Simulation summary

[GGA-PBEsol] Fe4GaAl3 [Pmmm]: density of states within about 0.4 eV of the Fermi level = 1.117 states/eV per atom, spin polarisation near the Fermi level = -56.86 %, largest spin moment on one atom = 0.978 μB
[GGA-PBEsol] Ca3YZr2N6 [No. 12]: density of states within about 0.4 eV of the Fermi level = 0.566 states/eV per atom, shear modulus (Hill average) = 100.2 GPa, Young's modulus (Hill average) = 247.7 GPa, Poisson's ratio (Hill average) = 0.235, longitudinal speed of sound in a polycrystal = 7.713 km/s, transverse speed of sound in a polycrystal = 4.537 km/s
[mBEEF] NbMo3C2N2 [No. 187], neutral missing Mo atom (v_Mo) (next to 6 C), periodic cell with 32 atoms: density of states within about 0.4 eV of the Fermi level = 0.344 states/eV per atom
[HSE] HfTi3CrN4 [No. 8]: density of states within about 0.4 eV of the Fermi level = 0.302 states/eV per atom, spin polarisation near the Fermi level = -24.54 %, largest spin moment on one atom = 2.480 μB